1. HfRuNiSi2 (I-4m2): HSE06 density of states within about 0.2 eV of the Fermi energy 0.322 states/eV per atom, G_Hill 106.9 GPa, VRH-averaged elastic modulus E 273.3 GPa, stiffness matrix element C11 319.4 GPa, stiffness matrix element C12 152.0 GPa, stiffness matrix element C13 135.8 GPa